Formula; Space group; System; expt.; Functional; Theoretical E_gap [eV]
La2CuAlO6 (lanthanum copper aluminum oxide); R-3; -; -; r2SCAN+U; 1.20
BaSr7Ac8Ga8Ti8O48; F-43m; no spin; -; PBE0; 5.61
Na4CdP2 (sodium cadmium phosphide); P21/m; -; -; G0W0 with spin-orbit coupling; 1.13
SrMn2OTe2; Pmmn; -; -; HSE06 hybrid DFT; 2.78
β-cristobalite-type GeO2; I-42d; -; GeO2 (rutile, P42/mnm): band gap 4.68 eV; HSE06 hybrid DFT; 5.81
MgNi2O4 (magnesium nickel oxide); P2/m; -; -; r2SCAN+U; 1.12
Ti2Nb2Zn; I4/mmm; -; -; r2SCAN meta-GGA; 0.00
NH4H2PO4; P212121; -; NH4H2PO4 (I-42d): optical gap 6.8 eV (approximate one-photon absorption edge); HSE06 hybrid DFT; 7.16